First-principles data

wurtzite GaN, Be interstitial defect neighboring P replacing N (Be_i–P_N), charge +1, spin 1/2, about Cs symmetry, nucleus: Ga with 4 N at 1.93 to 1.97 Å, 3.88 Å from the atom with the most spin | r2SCAN on HSE06 geometries (remark: this charge is never the stable one; the isotropic part lacks core polarization; in a test radical the isotropic part was over 25% off the all-electron value) | isotropic ⁶⁹Ga hyperfine coupling a 51.2 MHz | axial ⁶⁹Ga hyperfine coupling b (A∥ = a + 2b) 1.58 MHz
β-Ga2O3, S replacing O (S_O), charge +3, spin 1/2, on the O site with 3 Ga at a mean 1.91 Å, about C1 symmetry, nucleus: Ga with 5 O at 1.88 to 2.03 Å, 2.92 Å from the atom with the most spin | HSE06 (remark: this charge is never the stable one; the isotropic part lacks core polarization) | isotropic ⁶⁹Ga hyperfine coupling a -19.6 MHz | axial ⁶⁹Ga hyperfine coupling b (A∥ = a + 2b) 1.08 MHz
ZB AsGa, Te replacing As neighboring O replacing As (Te_As–O_As), charge +1, spin 1/2, about C1 symmetry, nucleus: Ga with 3 As at 2.46 Å, with the most spin | DD-PBE0 on HSE06 geometries (remark: this charge is never the stable one; the isotropic part lacks core polarization) | isotropic ⁶⁹Ga hyperfine coupling a 1370 MHz | axial ⁶⁹Ga hyperfine coupling b (A∥ = a + 2b) 65.2 MHz
3C-GaP, H interstitial defect neighboring a vacant Ga site (H_i–Va_Ga), charge -1, spin 1/2, about Cs symmetry, nucleus: Ga with 4 P at 2.35 to 2.38 Å, 2.35 Å from the atom with the most spin | DD-PBE0 on HSE06 geometries (remark: the isotropic part lacks core polarization) | isotropic ⁶⁹Ga hyperfine coupling a -44.7 MHz | axial ⁶⁹Ga hyperfine coupling b (A∥ = a + 2b) -1.32 MHz